| Formula | Space group | Case | Functional | Remark | Formation energy E_f [eV] |
|---|---|---|---|---|---|
| K2TaNbO6 | #123 | neutral V(O) (next to 2 Nb), 40-atom cell, from the pure elements | PBE | doubtful | 4.81 |
| MgCd2ZnS2O2 | #38 | neutral V(Cd), 32-atom cell, from the pure elements | PET-OMat-S (machine-learned potential) | - | 4.38 |
| NaTiO2 | #160 | neutral V(Na), 28-atom cell, from the pure elements | PBEsol | - | -0.07 |
| rock-salt MgO | - | neutral V(O), 54-atom cell, Mg-rich | PBEsol+D3(BJ) | doubtful: it includes the strain energy of another functional's geometry | 1.28 |